DFT results

1. c-In$_{2}$O$_{3}$, $\mathrm{N_{O}}$-$\mathrm{N_{O}}$, charge +2, spin 1, about C2 symmetry, nucleus: In with 5 O at 2.13 to 2.17 Å and 1 N at 2.43 Å, 2.43 Å from the atom with the most spin, mean of 2 alike: DD-PBE0 on HSE06 geometries quadrupolar coupling constant C$_{Q}$ of ¹¹⁵In 165 MHz, local spin population from Voronoi analysis 0.031 electrons